Calculated properties

SrAu11In (space group C2/m), (11-1) surface, slab: large by BEEF-vdW, on RPBE's structures => E_ads of COOH (BEEF-vdW) -1.02 eV, E_ads of HCOO (BEEF-vdW) -1.86 eV, ΔΔE_ads(COOH − HCOO) calculated with BEEF-vdW 0.839 eV